{"formula": "ScHf3Fe4", "sg": "R-3m", "xc": "r²SCAN", "unscreened plasma energy of free electrons [eV]": 4.53, "lowest plasmon [eV]": 15.93, "sunlight absorbed by an opaque piece [%]": 48, "daylight through a 10 nm film [%]": 22, "width of hyperbolic range [eV]": 0.00, "mean interband ε2 from 800 to 2500 nm": 9.9}
{"formula": "Ca2LaN", "sg": "No. 129", "xc": "r²SCAN+rVV10", "unscreened plasma energy of free electrons [eV]": 2.97, "least unscreened plasma energy over polarisations [eV]": 1.40, "lowest plasmon [eV]": 10.49, "plasmonic quality −ε1/ε2 at 633 nm": 1.3, "sunlight absorbed by an opaque piece [%]": 44, "daylight through a 10 nm film [%]": 69}
{"formula": "IrCu6Zn10", "sg": "No. 162", "xc": "r²SCAN", "unscreened plasma energy of free electrons [eV]": 5.49, "least unscreened plasma energy over polarisations [eV]": 5.17, "lowest plasmon [eV]": 13.69, "plasmonic quality −ε1/ε2 at 633 nm": 0.72, "sunlight absorbed by an opaque piece [%]": 27, "daylight through a 10 nm film [%]": 24}
{"formula": "CaRh5Sb2", "sg": "No. 71", "xc": "r²SCAN", "unscreened plasma energy of free electrons [eV]": 3.74, "least unscreened plasma energy over polarisations [eV]": 3.24, "lowest plasmon [eV]": 14.20, "plasmonic quality −ε1/ε2 at 633 nm": 0.28, "sunlight absorbed by an opaque piece [%]": 38, "daylight through a 10 nm film [%]": 23}
{"formula": "SrPd9Ga2", "sg": "No. 141", "xc": "r²SCAN", "unscreened plasma energy of free electrons [eV]": 3.97, "least unscreened plasma energy over polarisations [eV]": 3.60, "plasmonic quality −ε1/ε2 at 633 nm": 0.12, "sunlight absorbed by an opaque piece [%]": 40, "daylight through a 10 nm film [%]": 25, "width of hyperbolic range [eV]": 0.00}
{"formula": "V2RhPd", "sg": "P4/mmm", "xc": "r²SCAN", "unscreened plasma energy of free electrons [eV]": 5.48, "least unscreened plasma energy over polarisations [eV]": 4.92, "lowest plasmon [eV]": 8.91, "plasmonic quality −ε1/ε2 at 633 nm": 0.14, "sunlight absorbed by an opaque piece [%]": 35, "daylight through a 10 nm film [%]": 12}
{"formula": "Ca2Pd3Sn", "sg": "No. 166", "xc": "r²SCAN", "unscreened plasma energy of free electrons [eV]": 4.00, "least unscreened plasma energy over polarisations [eV]": 3.38, "lowest plasmon [eV]": 8.53, "plasmonic quality −ε1/ε2 at 633 nm": 0.80, "sunlight absorbed by an opaque piece [%]": 36, "daylight through a 10 nm film [%]": 38}
{"formula": "Ba2LaTeO6", "sg": "No. 87", "xc": "r²SCAN", "unscreened plasma energy of free electrons [eV]": 1.92, "least unscreened plasma energy over polarisations [eV]": 1.86, "lowest plasmon [eV]": 0.88, "interband onset [eV]": 3.05, "width of clear window above plasmon [eV]": 2.17, "sunlight absorbed by an opaque piece [%]": 84}
{"formula": "CaCu2Ga2", "sg": "No. 129", "xc": "r²SCAN", "unscreened plasma energy of free electrons [eV]": 5.98, "least unscreened plasma energy over polarisations [eV]": 4.48, "lowest plasmon [eV]": 13.20, "plasmonic quality −ε1/ε2 at 633 nm": 1.1, "sunlight absorbed by an opaque piece [%]": 25, "daylight through a 10 nm film [%]": 32}
{"formula": "Sc4CSb2", "sg": "No. 139", "xc": "r²SCAN", "unscreened plasma energy of free electrons [eV]": 2.66, "least unscreened plasma energy over polarisations [eV]": 2.26, "lowest plasmon [eV]": 15.98, "sunlight absorbed by an opaque piece [%]": 57, "daylight through a 10 nm film [%]": 43, "width of hyperbolic range [eV]": 0.00}
{"formula": "Rh2CuGa", "sg": "No. 225", "xc": "r²SCAN", "unscreened plasma energy of free electrons [eV]": 6.13, "lowest plasmon [eV]": 16.77, "plasmonic quality −ε1/ε2 at 633 nm": 0.10, "sunlight absorbed by an opaque piece [%]": 38, "daylight through a 10 nm film [%]": 25, "mean interband ε2 from 800 to 2500 nm": 25}
{"formula": "Y3Au2Si4", "sg": "C2/m", "xc": "r²SCAN", "unscreened plasma energy of free electrons [eV]": 3.44, "least unscreened plasma energy over polarisations [eV]": 2.99, "lowest plasmon [eV]": 15.30, "sunlight absorbed by an opaque piece [%]": 49, "daylight through a 10 nm film [%]": 28, "width of hyperbolic range [eV]": 0.00}
{"formula": "Sc5CoAu2", "sg": "No. 55", "xc": "r²SCAN", "unscreened plasma energy of free electrons [eV]": 2.20, "least unscreened plasma energy over polarisations [eV]": 1.61, "lowest plasmon [eV]": 12.69, "sunlight absorbed by an opaque piece [%]": 46, "daylight through a 10 nm film [%]": 27, "width of hyperbolic range [eV]": 0.00}
{"formula": "VMn", "sg": "No. 221", "xc": "r²SCAN", "unscreened plasma energy of free electrons [eV]": 4.74, "lowest plasmon [eV]": 12.65, "sunlight absorbed by an opaque piece [%]": 46, "daylight through a 10 nm film [%]": 25, "mean interband ε2 from 800 to 2500 nm": 24}
{"formula": "Sc2Rh5SnSi2", "sg": "P4/mbm", "xc": "r²SCAN", "unscreened plasma energy of free electrons [eV]": 4.03, "least unscreened plasma energy over polarisations [eV]": 2.06, "lowest plasmon [eV]": 18.52, "sunlight absorbed by an opaque piece [%]": 46, "daylight through a 10 nm film [%]": 27, "width of hyperbolic range [eV]": 0.00}
{"formula": "La3Y3ScSe8", "sg": "R-3m", "xc": "r²SCAN+rVV10", "unscreened plasma energy of free electrons [eV]": 3.60, "lowest plasmon [eV]": 11.47, "sunlight absorbed by an opaque piece [%]": 54, "daylight through a 10 nm film [%]": 77, "width of hyperbolic range [eV]": 0.00, "mean interband ε2 from 800 to 2500 nm": 5.6}
{"formula": "La3ScMg4", "sg": "No. 123", "xc": "r²SCAN", "unscreened plasma energy of free electrons [eV]": 2.53, "least unscreened plasma energy over polarisations [eV]": 1.80, "lowest plasmon [eV]": 10.69, "plasmonic quality −ε1/ε2 at 633 nm": 0.54, "sunlight absorbed by an opaque piece [%]": 38, "daylight through a 10 nm film [%]": 30}
{"formula": "V3Ru3Si2", "sg": "R3m", "xc": "r²SCAN", "unscreened plasma energy of free electrons [eV]": 1.98, "least unscreened plasma energy over polarisations [eV]": 1.90, "lowest plasmon [eV]": 20.91, "sunlight absorbed by an opaque piece [%]": 44, "daylight through a 10 nm film [%]": 12, "width of hyperbolic range [eV]": 0.00}
{"formula": "Au4Zn8Ga", "sg": "No. 25", "xc": "r²SCAN", "unscreened plasma energy of free electrons [eV]": 6.32, "least unscreened plasma energy over polarisations [eV]": 5.43, "lowest plasmon [eV]": 10.79, "plasmonic quality −ε1/ε2 at 633 nm": 0.82, "sunlight absorbed by an opaque piece [%]": 24, "daylight through a 10 nm film [%]": 22}
{"formula": "La8PdSn2", "sg": "No. 12", "xc": "r²SCAN", "unscreened plasma energy of free electrons [eV]": 2.10, "least unscreened plasma energy over polarisations [eV]": 1.75, "lowest plasmon [eV]": 11.30, "plasmonic quality −ε1/ε2 at 633 nm": 0.20, "sunlight absorbed by an opaque piece [%]": 40, "daylight through a 10 nm film [%]": 25}
{"formula": "Ba2MgPd4Ga3", "sg": "No. 115", "xc": "r²SCAN", "unscreened plasma energy of free electrons [eV]": 4.55, "least unscreened plasma energy over polarisations [eV]": 3.85, "lowest plasmon [eV]": 10.84, "plasmonic quality −ε1/ε2 at 633 nm": 0.78, "sunlight absorbed by an opaque piece [%]": 34, "daylight through a 10 nm film [%]": 39}
{"formula": "BaMg2Pb2", "sg": "No. 129", "xc": "r²SCAN", "unscreened plasma energy of free electrons [eV]": 4.27, "least unscreened plasma energy over polarisations [eV]": 0.73, "lowest plasmon [eV]": 10.76, "sunlight absorbed by an opaque piece [%]": 46, "daylight through a 10 nm film [%]": 19, "width of hyperbolic range [eV]": 0.83}
{"formula": "CaInGa6", "sg": "Pmm2", "xc": "r²SCAN", "unscreened plasma energy of free electrons [eV]": 5.59, "least unscreened plasma energy over polarisations [eV]": 4.13, "lowest plasmon [eV]": 12.92, "plasmonic quality −ε1/ε2 at 633 nm": 0.65, "sunlight absorbed by an opaque piece [%]": 24, "daylight through a 10 nm film [%]": 12}
{"formula": "BaSrAu", "sg": "P3m1", "xc": "r²SCAN+rVV10", "unscreened plasma energy of free electrons [eV]": 3.03, "least unscreened plasma energy over polarisations [eV]": 2.83, "lowest plasmon [eV]": 3.43, "width of clear window above plasmon [eV]": 0.35, "plasmonic quality −ε1/ε2 at 633 nm": 1.1, "sunlight absorbed by an opaque piece [%]": 38}